{"compound": "Li2EuSiSe4", "space_group": "#121", "method": "r2SCAN", "maximum atomic magnetic moment μ_max [Bohr magnetons]": 6.92, "magnetization [T]": 0.00, "ferromagnetic stabilization energy relative to the lowest competing magnetic order [meV per magnetic atom]": -1}
{"compound": "HfCuAu", "space_group": "#129", "method": "r2SCAN", "maximum atomic magnetic moment μ_max [Bohr magnetons]": 0.09, "magnetization [T]": 0.05, "unsigned degree of spin polarisation at E_F [%]": 19, "ferromagnetic stabilization energy relative to the lowest competing magnetic order [meV per magnetic atom]": 5}
{"compound": "YMoO3", "space_group": "#62", "method": "r2SCANh", "maximum atomic magnetic moment μ_max [Bohr magnetons]": 1.56, "magnetization [T]": 0.00, "ferromagnetic stabilization energy relative to the lowest competing magnetic order [meV per magnetic atom]": -125}
{"compound": "Sr2HoMoO6", "space_group": "#14", "method": "r2SCAN", "remark": "4f moments left out; the magnetic order is undecided", "maximum atomic magnetic moment μ_max [Bohr magnetons]": 0.52, "magnetization [T]": 0.08, "ferromagnetic stabilization energy relative to the lowest competing magnetic order [meV per magnetic atom]": 1}
{"compound": "Mn5PdS8", "space_group": "#216", "method": "r2SCAN", "maximum atomic magnetic moment μ_max [Bohr magnetons]": 3.96, "magnetization [T]": 0.41, "unsigned degree of spin polarisation at E_F [%]": 91, "ferromagnetic stabilization energy relative to the lowest competing magnetic order [meV per magnetic atom]": -25}
{"compound": "MnCo2Al4", "space_group": "I4/mmm", "method": "r2SCAN", "maximum atomic magnetic moment μ_max [Bohr magnetons]": 3.01, "magnetization [T]": 0.17, "unsigned degree of spin polarisation at E_F [%]": 34, "ferromagnetic stabilization energy relative to the lowest competing magnetic order [meV per magnetic atom]": 10}
{"compound": "BaLuCuFeO5", "space_group": "#99", "method": "r2SCAN", "maximum atomic magnetic moment μ_max [Bohr magnetons]": 3.57, "magnetization [T]": 0.00, "ferromagnetic stabilization energy relative to the lowest competing magnetic order [meV per magnetic atom]": -156}
{"compound": "Sc2Co3Si5", "space_group": "#72", "method": "r2SCAN", "remark": "the magnetic order is undecided", "maximum atomic magnetic moment μ_max [Bohr magnetons]": 0.43, "magnetization [T]": 0.04, "unsigned degree of spin polarisation at E_F [%]": 2, "ferromagnetic stabilization energy relative to the lowest competing magnetic order [meV per magnetic atom]": 2}